atomic Mo adsorbed on Mo(321) was studied in r²SCAN+rVV10//rev-vdW-DF2 (remark: the same calculation in rev-vdW-DF2 missed its lab check), where its formation energy (against Mo(s)) equals 0.58 eV.

Within PBE0-D3(BJ), the gas-phase reaction InH2(NMe2) → InH(NMe2) + H is found to have a In-H distance to the leaving ligand in the reactant of 1.713 Å, a total Wiberg-Mayer bond order to the leaving ligand of 0.93, a relaxed force constant of the bond that breaks of 195 N/m, a Bader charge on the leaving ligand in the reactant of -0.35 e and an electronic dissociation energy to unrelaxed fragments of 305 kJ/mol.

gas-phase ligand exchange between WO₂Cl₂ and Si₂H₆ to form WH(O)₂Cl and SiH₃SiH₂Cl was studied in PBE0-D3(BJ)//ωB97X-D3(BJ) (remark: not checked against measurements), where its activation enthalpy at 298 K (from separated reactants, singlet path) equals 91.6 kJ/mol.

Feᵢ in tetragonal zirconium oxide was studied in r²SCAN with HSE06 band edges (remark: a lower state may be missing), where its zero phonon line (electron capture at charge +3) equals 3.06 eV, its relaxation energy (electron capture at charge +3) equals 0.91 eV, its mean phonon energy (electron capture at charge +3) equals 67 meV, its lower bound on the Huang Rhys factor (electron capture at charge +3) equals 13.7, its classical barrier to nonradiative capture (electron capture at charge +3) equals 1.26 eV and its emission width at 300 K (electron capture at charge +3) equals 0.63 eV.